Crystal, Case, Method, Remark, Cl–Mo bond length [Å], Length of the Cl-C bond to the substrate [Å], Height h above the top non-H atom of the adsorbate-free slab [Å]
"bare diamond(100), with symmetric dimers (2×1)", "Cl atom (bonded to Mo, and to C of the surface) of intact adsorbed MoO2Cl2, coverage 0.99 per nm²", r2SCAN+rVV10, "partly dissociated, with a bond stretched by over 18%", 2.82, 1.79, 1.7